According to HSE06, tetragonal Ba$_{2}$Au [I4/mmm] has an average DOS within approximately ±0.4 eV of the Fermi level of 0.790 states/eV per atom.
According to LDA, PuIr2 [Fd-3m] has an average DOS within approximately ±0.4 eV of the Fermi level of 2.163 states/eV per atom, a spin polarization P close to the Fermi level of 70.65 % and a largest local spin magnetic moment μ$_{spin}$ of 4.706 μB.
According to GGA-PBEsol, neutral Al$_{\mathrm{i}}$ in rhombohedral Hf$_{2}$AlN [R$\bar{3}$m] (28-atom supercell) has an average DOS within approximately ±0.4 eV of the Fermi level of 0.423 states/eV per atom.
At the rev-vdW-DF2 level, neutral V$_{\mathrm{Y}}$ in rhombohedral LaYPS [R3m] (52-atom supercell) shows an average DOS within approximately ±0.4 eV of the Fermi level of 0.317 states/eV per atom.
At the r2SCAN+SOC level, TiAl5 [C2/m] shows an average DOS within approximately ±0.4 eV of the Fermi level of 0.583 states/eV per atom.
According to HSE06, neutral Ga$_{\mathrm{Au}}$ (5-fold site) in tetragonal Ba$_{2}$Au$_{3}$AgGa$_{4}$ [P$\bar{4}$m2] (30-atom supercell) has an average DOS within approximately ±0.4 eV of the Fermi level of 0.438 states/eV per atom.
According to TPSS, orthorhombic VCoSi [Pnma] has an average DOS within approximately ±0.4 eV of the Fermi level of 0.706 states/eV per atom.
According to r²SCAN, neutral V$_{\mathrm{Ge}}$ in tetragonal CaCoPdGe$_{2}$ [I$\bar{4}$m2] (25-atom supercell) has an average DOS within approximately ±0.4 eV of the Fermi level of 0.504 states/eV per atom, a spin polarization P close to the Fermi level of -6.01 %, a M$_{tot}$ per cell of 6.126 μB and a largest local spin magnetic moment μ$_{spin}$ of 1.628 μB.
According to optB88-vdW, Bi$_{\mathrm{Sn}}$ (4-fold site) in orthorhombic La$_{2}$Rh$_{4}$GaSn$_{3}$ [C222] (1 out of 9) has an average DOS within approximately ±0.4 eV of the Fermi level of 0.690 states/eV per atom.
According to r²SCAN, Cl$_{\mathrm{F}}$ in cubic perovskite potassium copper trifluoride (doped with 4.17% chlorine) has an average DOS within approximately ±0.4 eV of the Fermi level of 0.337 states/eV per atom.
According to HSE06, Co$_{\mathrm{Ni}}$ in monoclinic MgNiSi$_{3}$ [C2/m] (1 out of 10) has an average DOS within approximately ±0.4 eV of the Fermi level of 0.199 states/eV per atom.
At the HISS level, neutral Ti$_{\mathrm{Ir}}$ in tetragonal Ti$_{2}$IrRh$_{9}$ [P4/mmm] (48-atom supercell) shows an average DOS within approximately ±0.4 eV of the Fermi level of 0.477 states/eV per atom.
According to GGA-PBEsol, neutral Al$_{\mathrm{Ge}}$ in hexagonal Y$_{3}$PtAl$_{3}$Ge$_{2}$ [P$\bar{6}$2m] (27-atom supercell) has an average DOS within approximately ±0.4 eV of the Fermi level of 0.375 states/eV per atom.
According to LDA, Ni substituting for Cu in NpCu2Ge2 [I4/mmm] (1 in 10) has an average DOS within approximately ±0.4 eV of the Fermi level of 1.582 states/eV per atom, a spin polarization P close to the Fermi level of 81.42 %, a M$_{tot}$ per cell of 18.85 μB and a largest local spin magnetic moment μ$_{spin}$ of 3.511 μB.
According to rVV10, Se$_{\mathrm{Br}}$ in trigonal HfTiBr$_{6}$ [P$\bar{3}$1m] (doped with 5.56% selenium) has an average DOS within approximately ±0.4 eV of the Fermi level of 0.396 states/eV per atom, a spin polarization P close to the Fermi level of 35.14 %, a M$_{tot}$ per cell of 0.996 μB and a largest local spin magnetic moment μ$_{spin}$ of 1.054 μB.
At the HSE06 level, Si$_{\mathrm{Ga}}$ (next to 8 Ga, 2 Mg and 2 Zn) in tetragonal MgZnGa$_{6}$ [P4/mmm] (1 out of 24) shows an average DOS within approximately ±0.4 eV of the Fermi level of 0.326 states/eV per atom.
According to GGA-PBEsol, neutral N$_{\mathrm{P}}$ in rhombohedral Ga$_{2}$Al$_{2}$N$_{3}$P [R3m] (32-atom supercell) has an average DOS within approximately ±0.4 eV of the Fermi level of 0.063 states/eV per atom.
At the r²SCAN level, Al substituting for Sb (site 1 of 2) in Ca8BiSb5 [I-4] (1 in 10) shows an average DOS within approximately ±0.4 eV of the Fermi level of 0.315 states/eV per atom.
According to r2SCAN+SOC, hexagonal TiNbWN$_{3}$ [P$\bar{6}$] has an average DOS within approximately ±0.4 eV of the Fermi level of 0.069 states/eV per atom.
According to HSE06, Cu$_{\mathrm{Co}}$ in L21 NbCo$_{2}$Al (doped with 12.5% copper) has an average DOS within approximately ±0.4 eV of the Fermi level of 0.254 states/eV per atom, a spin polarization P close to the Fermi level of 9.93 %, a M$_{tot}$ per cell of 9.106 μB and a largest local spin magnetic moment μ$_{spin}$ of 1.656 μB.
At the rev-vdW-DF2 level, monoclinic Mo$_{3}$VS$_{6}$Se$_{2}$ [Pm] shows an average DOS within approximately ±0.4 eV of the Fermi level of 0.333 states/eV per atom.
According to r2SCAN+D3(BJ), a neutral Ge vacancy in SrCa2In2Ge [Cmcm] (36-atom cell) has an average DOS within approximately ±0.4 eV of the Fermi level of 0.433 states/eV per atom.
According to HSE06, Ti$_{\mathrm{Sn}}$ in Cu3Au-type Ni$_{3}$Sn (doped with 12.5% titanium) has an average DOS within approximately ±0.4 eV of the Fermi level of 0.427 states/eV per atom.
At the r²SCAN level, Hf$_{\mathrm{Zr}}$ (18-fold site) in hexagonal Zr$_{2}$Ru$_{12}$Si$_{7}$ [P$\bar{6}$] (1 out of 4) shows an average DOS within approximately ±0.4 eV of the Fermi level of 0.767 states/eV per atom.